We ran DFT-PBEsol on Zn₅S₂Se₃ (Imm2, #44) and found that its static dielectric constant is 9.8.
We ran PET-OMat-S (machine-learned potential) on Hf3VC2Si2 (P3m1) and found that its shear modulus (Hill average) is 103.2 GPa, its Young's modulus (Hill average) is 256.2 GPa, its elastic constant C11 is 271.6 GPa, its elastic constant C12 is 98.45 GPa, its elastic constant C13 is 113.0 GPa and its elastic constant C33 is 298.6 GPa.